Calculated properties

[r2SCAN+rVV10 with independent particles and G0W0's gap, at long wavelengths] Li3LaSb2 (P-3m1, no. 164): long-wave birefringence by independent particles = 0.048, long-wave refractive index by independent particles = 3.54
[r2SCAN with independent particles and r2SCAN's gap, at long wavelengths] BaCdSbH (P-3m1, no. 164): long-wave birefringence by independent particles = 0.381, long-wave refractive index by independent particles = 3.25
[r2SCAN+rVV10 with independent particles and HSE06's gap, at long wavelengths] Ca2CuZn2P3 (P6_3/mmc, no. 194): long-wave birefringence by independent particles = 0.090, long-wave refractive index by independent particles = 3.10
[r2SCAN+rVV10 with independent particles and HSE06's gap, at long wavelengths] K2Na2SrP2 (R-3m): long-wave birefringence by independent particles = 0.033, long-wave refractive index by independent particles = 2.52
[r2SCAN with independent particles and HSE06's gap, at long wavelengths] RbKBr6 (P2/m, no. 10): long-wave birefringence by independent particles = 0.567, long-wave refractive index by independent particles = 1.97
[r2SCAN with independent particles and r2SCAN's gap, at long wavelengths] K2NiP2 (Cmcm, no. 63): long-wave birefringence by independent particles = 0.652, long-wave refractive index by independent particles = 2.97
[r2SCAN+rVV10 with independent particles and HSE06's gap, at long wavelengths] LuWSe2Br3 (P3, no. 143): long-wave birefringence by independent particles = 0.373, long-wave refractive index by independent particles = 2.51
[r2SCAN+rVV10 with independent particles and HSE06's gap, at long wavelengths] ZnAlSbS (R3m, no. 160): long-wave birefringence by independent particles = 0.024, long-wave refractive index by independent particles = 2.74
[r2SCAN with independent particles and G0W0's gap, at long wavelengths] InTiO3 (P-31m, no. 162): long-wave birefringence by independent particles = 0.027, long-wave refractive index by independent particles = 2.05
[r2SCAN with independent particles and HSE06's gap, at long wavelengths] BaSrCu4O4 (I-4m2, no. 119): long-wave birefringence by independent particles = 0.036, long-wave refractive index by independent particles = 2.23
[r2SCAN+rVV10 with independent particles and HSE06's gap, at long wavelengths] Ba2Mg3SiAs2 (P6_3/mmc, no. 194): long-wave birefringence by independent particles = 0.186, long-wave refractive index by independent particles = 3.29
[r2SCAN+rVV10 with independent particles and HSE06's gap, at long wavelengths] CsBr2Cl (cesium dibromochloride) (Pnma, no. 62): long-wave birefringence by independent particles = 0.581, long-wave refractive index by independent particles = 1.97